According to HSE06+TS, GeS2 (germanium disulfide) (space group P-3c1) (scheme: MBD-FI, parts: layers) has an exfoliation energy from HSE06 with the Tkatchenko–Scheffler correction of 15.7 meV/Å².